First-principles data

With r²SCAN, we obtain for RuAl (CsCl prototype), Σ5 (310)[001] symmetric tilt GB, Ni on Ru site (substituting for Ru 1.7 Å from the boundary plane, one solute atom per 0.84 nm²) (remark: not checked against measurements) a ΔE_seg from a substitutional site in bulk RuAl (negative = attractive) of 0.38 eV.